hydroxylated monoclinic HfO2(-111) surface (2.3 terminal OH/nm², 2.3 bridging OH/nm²), surface Hf atom (bonded to 6 O, and to Cl of the adsorbate; 1.8 Å below the adsorbate-free surface's top heavy atom; one of 3 alike) beside reacted HfCl4 (split into Cl3Hf (on Hf and O) and Cl (on Hf)), at a coverage of 0.76/nm² / PBEsol ΔSCF on r2SCAN+rVV10 geometries (remark: its lab check passed, but had no case like this; its calibration, in a metal, may not carry over; other products may be lower; less sure for a transition metal in a compound) / core-level Hf 4f7/2 binding energy (from the vacuum level of the adsorbate-free surface, calibrated to one measured line) 21.06 eV